Calculated properties

Task: estimate the r²SCAN result for WSn2 (I4/mcm).
Answer: formation energy 0.27 eV per atom

Q: What does r²SCAN give for Al5PAs4 (I-4)?
A: The formation energy is -0.65 eV per atom.